1. Co(0001) with 4.8 I/nm² on the terrace, etch step *CoI + *I → CoI2(g) (the Co is an adatom, and takes I from the terrace), cell area 0.84 nm²: r2SCAN+rVV10 (remark: other bonds change too) cobalt-iodine distance in the transition-state geometry, for the bond that forms 3.25 angstrom, Co–I distance at the saddle point, shorter of two bonds broken by the reaction 2.69 angstrom, Co-I interatomic distance at the saddle point, longer of two bonds the reaction breaks 3.59 angstrom, lower bound on the imaginary-mode wavenumber of the transition state 65 cm^-1